Simulation summary

With r2SCAN meta-GGA, we obtain for CaYNi2Al4 (Amm2, no. 38) a modulus of elasticity in shear of 54.0 GPa, a Young's modulus of 133 GPa, a Poisson's coefficient ν of 0.23, a D_calc of 4.07 g/cc, a B of 78.7 GPa and an A_U of 0.53.